Crystal, System, Theory, Remark, Result
Sc at the Σ11 (113)[1-10] symmetric tilt grain boundary in fcc Cu, one solute atom per 0.85 nm², r2SCAN, not checked against measurements, "free-surface segregation energy, ΔE_seg^FS, relative to substitutional solute in bulk Cu, for the lowest-energy site on either fracture surface (negative = segregation favored) -0.59 eV"
Co at the Cu(111)/B1-TaN(111) CSL interface (Ta termination), "one solute atom per 0.72 nm², with TaN strained -2.3% and -2.3% to fit a 13:9 surface-cell match at 13.9° rotation", r2SCAN, "not checked against measurements; an idealized interface, with no sites tried inside the TaN; the partner has distorted; the conductor would break within itself first", free-surface segregation energy of a solute from a substitutional site in bulk Cu to the Cu fracture surface (negative if bound) 0.01 eV